First-principles data

compound & system & method & remark & molecular E_ads, negative for exothermic adsorption [eV] \\
\hline
pristine W(110) & tetrakis(dimethylamido)hafnium adsorbed on a full inhibitor layer of pinacolborane (bound by HBpin → BC6H12O2* + ½ H2; 2.7 per nm²), less one molecule per cell,, 1.48 nm² surface unit cell & rev-vdW-DF2//r2SCAN+rVV10 & not checked against measurements & -1.00 \\
pristine (100) surface of TiN & MoCl5 adsorbed on a full inhibitor layer of butanoic acid (bound by nPrCOOH → C4H7O2* + ½ H2; 5.6 per nm²), less one molecule per cell,, 1.78 nm² surface unit cell & rev-vdW-DF2//r2SCAN+rVV10 & not checked against measurements; it binds more strongly between the inhibitors; the adsorbed precursor is ionized, so this holds only at about one per cell & -1.54 \\
hydroxylated rutile SnO2(110), with 4.7 terminal OH and 4.7 bridging OH per nm² & Mo(CO)6 adsorbed, 1.29 nm² cell & r2SCAN+rVV10 & not checked against measurements; sensitive to the slab's thickness & -0.45 \\
amorphous HfO2 with 6.7 F per nm² & HfCl4 adsorbed on a full inhibitor layer of aniline (bound by aniline → aniline*; 3.3 per nm²), less one molecule per cell,, 1.19 nm² cell & r2SCAN+rVV10 & not checked against measurements; includes a rearrangement of the surface; it binds more strongly between the inhibitors; one patch of a glass that a learned potential made; the slab has a lower form & -1.38 \\
pristine Ru(0001) & tricarbonyl(trimethylenemethane)ruthenium adsorbed on a full inhibitor layer of (dimethylamino)dimethyl(octyl)silane (bound by SiMe2(nOct)(NMe2) → SiC12H28N* + ½ H2; 1.9 per nm²), 1.57 nm² surface unit cell & rev-vdW-DF2//r2SCAN+rVV10 & not checked against measurements; it binds more strongly between the inhibitors & -0.83 \\
hydroxylated (0001) surface of hexagonal La2O3 with 10.0 OH groups per nm² & tricarbonyl(trimethylenemethane)ruthenium adsorbed on a full inhibitor layer of butanethiol (bound by BuSH + OH* → C4H9S* + H2O; 5.8 per nm²), less one molecule per cell,, 1.20 nm² surface unit cell & r2SCAN+rVV10 & not checked against measurements; the slab has a lower form; the surface has many forms, and lower ones may exist & -0.63 \\
amorphous SiO2 with 4.1 OH/nm² & MoO2Cl2 adsorbed on a full inhibitor layer of phenol (bound by phenol + OH* → C6H5O* + H2O; 4.1 per nm²), less one molecule per cell,, 1.45 nm² surface unit cell & optB88-vdW//r2SCAN+rVV10 & not checked against measurements; one patch of a glass that a learned potential made; the slab has a lower form & -0.66 \\
native oxide of molybdenum, modeled as amorphous MoO3 with 4.1 OH per nm² & MoO2Cl2 adsorbed on a full inhibitor layer of acetic acid (bound by AcOH + OH* → C2H3O2* + H2O; 4.1 per nm²), less one molecule per cell,, 1.46 nm² surface unit cell & HSE06-D3(BJ)//r2SCAN+rVV10 & not checked against measurements; a structure isn't fully relaxed; one patch of a glass that a learned potential made; the reference layer relaxed to a lower form & -0.68 \\
bare Ir(111) & bis(cyclopentadienyl)ruthenium adsorbed, 1.02 nm² cell & r2SCAN+rVV10 & crowded by its periodic images; the adsorbed molecule has a nearly broken bond & -2.46 \\
Mo(110)-(2×1)-O (0.5 ML, threefold hollow sites) & MoOCl4 adsorbed, 1.12 nm² surface unit cell & rev-vdW-DF2//r2SCAN+rVV10 & not checked against measurements; a lower, reacted state exists; a structure isn't fully relaxed; includes a rearrangement of the surface & -2.32 \\
hydroxylated wurtzite ZnO(0001) (5.6 bridging OH/nm²) & Mo(CO)6 adsorbed, 1.08 nm² surface unit cell & rev-vdW-DF2//r2SCAN+rVV10 & not checked against measurements; the polar slab has an unscreened field & -0.32 \\
amorphous Al2O3 bearing 7.2 fluorine atoms per square nanometer & methoxo(methyl)bis(methylcyclopentadienyl)hafnium adsorbed, 2.22 nm² surface unit cell & optB88-vdW//r2SCAN+rVV10 & not checked against measurements; one patch of a glass that a learned potential made; the slab has a lower form & -2.35 \\
hydroxylated m-ZrO2(-111) slab carrying 4.5 bridging OH per nm² & tricarbonyl(trimethylenemethane)ruthenium adsorbed on a full inhibitor layer of ethanol (bound by EtOH + OH* → C2H5O* + H2O; 4.5 per nm²), less one molecule per cell,, 1.33 nm² surface unit cell & ωB97M-V//r2SCAN+rVV10 & not checked against measurements & -0.91 \\
bare Pt(111) & H2O adsorbed on a full inhibitor layer of butanethiol (bound by BuSH → C4H9S* + ½ H2; 5.4 per nm²), 1.67 nm² cell & optB88-vdW//r2SCAN+rVV10 & r2SCAN+rVV10 missed its lab check on layers' densities and losses; the reference surface relaxed to a lower form & -0.22 \\
pristine Cu(111) & tricarbonyl(trimethylenemethane)ruthenium adsorbed on a full inhibitor layer of p-toluidine (bound by toluidine → C7H8N* + ½ H2; 4.0 per nm²), less one molecule per cell,, 1.48 nm² surface unit cell & rev-vdW-DF2//r2SCAN+rVV10 & not checked against measurements & -0.54 \\
β-Si3N4(0001) with 6.0 Cl and 6.0 NH per nm² & MoF6 adsorbed, 1.50 nm² cell & HSE06-D3(BJ)//r2SCAN+rVV10 & not checked against measurements & -0.28 \\
wurtzite CoO(0001) with 5.7 bridging OH per nm² (a model of cobalt's native oxide) & H2O adsorbed on a full inhibitor layer of 3-hexyne (bound by hexyne + H* → C6H11*; 2.8 per nm²), 1.40 nm² cell & optB88-vdW//r2SCAN+rVV10 & r2SCAN+rVV10 missed its lab check on layers' densities and losses; includes a rearrangement of the surface; this method nearly closes the oxide's gap & -0.79 \\
bare C54-TiSi2(001) & H2O adsorbed on a full inhibitor layer of pyridine (bound by pyridine → C5H4N* + H*; 3.8 per nm²), 1.57 nm² cell & rev-vdW-DF2//r2SCAN+rVV10 & r2SCAN+rVV10 missed its lab check on layers' densities and losses; the slab has a lower form & -0.40 \\
clean CoSi2(111) terminated by a Si-Co-Si trilayer & tricarbonyl(trimethylenemethane)ruthenium adsorbed on a full inhibitor layer of (dimethylamino)trimethylsilane (bound by SiMe3(NMe2) → SiC5H14N* + H*; 2.7 per nm²), 1.10 nm² surface unit cell & r2SCAN+rVV10 & not checked against measurements & -0.49 \\
clean distorted cubic-phase TaN(100) & MoO2Cl2 adsorbed on a full inhibitor layer of acetic acid (bound by AcOH → C2H3O2* + ½ H2; 5.2 per nm²), less one molecule per cell,, 1.54 nm² surface unit cell & optB88-vdW//r2SCAN+rVV10 & not checked against measurements; its electronic state is in doubt; the ideal slab's distortion is peculiar to this cell & -3.92 \\
pristine (100) surface of TiC & MoOCl4 adsorbed, 1.21 nm² surface unit cell & r2SCAN+rVV10 & not checked against measurements & -3.86 \\